Computed values

formula	symmetry	theory	formation energy [eV per atom]
Ca2NH	P-3m1	r²SCAN	-0.87